DFT results

## KRbRuO₂Cl₄ [No. 119]
r2SCAN meta-GGA results
volume per atom: 25 Å^3/atom

## SrPdP [No. 109], uniaxially strained by -1% along [100]
MS2 results
volume per atom: 22 Å^3/atom